Simulation summary

Compound; Space group; Case; Method; Remark; Result; observed
Cd3Se2Te; Cmc21; (110) surface, 4.3 Å film; DFT-PBEsol; -; EA 3.61 eV; -
Sn3S2Se4; -; Bi(Sn) center (next to 3 S and 3 Se) in a sheet, 1 out of 9; DFT-PBE; -; energy of substitution 0.97 eV; -
ZrWMo2Se2Te6; Pm; -; r2SCAN+rVV10; -; calculated VBM–CBM gap 0.00 eV; -
monoclinic MoWSSe3; Cm; ultrathin sheet, 2 layers thick; PBE+D3(BJ); -; calculated E_g^dir 1.289 eV; -
(0001)-oriented A-lanthana surface; -; 6.2 Å thick film; PBE+D3; -; surface energy 0.90 J/m²; -
monoclinic GaIn2AlAs3P; Cm; -; DFT-PBEsol; -; alloy formation enthalpy from the P-42m parent compounds AlIn2GaAs4 and AlIn2GaP4 4.669 meV/atom; -
trigonal TaBGe2; P3m1; Ga(Ge) center (7-fold site), 1 out of 18; PET-OMAD-S (machine-learned potential); -; energy of substitution -0.04 eV; -
(110)-oriented tetragonal chromium disilicide surface; I4/mmm; 8.7 Å thick film; DFT-PBEsol; doubtful; work function Φ 4.35 eV; CrSi2 (P6222): work function = 3.78 eV
AsSbSe2Te; R3m; sheet, 1 layer; PBE+D3; doubtful: it includes the strain energy of another functional's geometry; ΔE_f -0.05 eV/atom; -
Cd2Al3CrS8; R-3m; -; DFT-PBE; -; "hole conductivity effective mass (directional harmonic mean) 1.357 m0; G_VRH 34.14 GPa; VRH Young's modulus 89.67 GPa; ω_max(Γ) of the simulation cell 410.5 cm^-1; max. atomic spin moment m_s 2.677 Bohr magnetons; alloy formation enthalpy from the Fd-3m parent compounds CdCr2S4 and CdAl2S4 -2.304 meV/atom"; -
rhombohedral In2SeS; R3m; ultrathin sheet, 1 ML; r2SCAN+D3(BJ); doubtful; hole conductivity effective mass (directional harmonic mean) 3.559 m0; -
Zr4C3N; Pm-3m; -; DFT-r2SCAN; doubtful; electronic density of states near the Fermi level (within about 0.4 eV) 0.184 states/eV per atom; -
orthorhombic InAlPBi; Pmm2; -; r2SCAN+D3(BJ); -; electronic density of states near the Fermi level (within about 0.4 eV) 0.051 states/eV per atom; -
ZrSn2S6; C2/m; -; PBE+D3(BJ); -; electron effective mass m* 0.66 m0; -
monoclinic SnSi9; Cm; neutral V(Si) center (site 6 of 9), in the silicon-rich limit, using a cell of 30 atoms; SevenNet-0 (machine-learned potential); -; E_f 2.27 eV; -
Ga3PAs2; P3m1; (11-20) surface, 3.9 Å film; r2SCAN+D3(BJ); -; EA 3.63 eV; -